Computed values

Task: estimate the ωB97M-V/SMD//B3LYP-D4 result for the second intermediate in the aqueous cleavage of the Si-P bond of SiH2(OH)-PH2 (a cluster model of phosphorus-doped silicon) by water (helped by H3PO4) (3 further explicit waters, etchant at 1 mol/L, associative path; at this point: adduct).
Answer: Wiberg bond index (WBI) for the Si-P bond to the departing group 0.49, net atomic charge of the silicon centre from intrinsic atomic orbitals 1.21 e and IAO atomic charge on the departing P atom 0.26 e